Q: What does HLE17 give for TiSn2S6 (P-31m)?
A: The hole conductivity effective mass (directional harmonic mean) is 0.803 mₑ.

Q: What does vdW-DF3-opt2 give for triclinic C₄H₂₀B₄Cl₂N₂O₆ (P1̄) (P = 3 GPa)?
A: The calculated bandgap is 3.8 eV.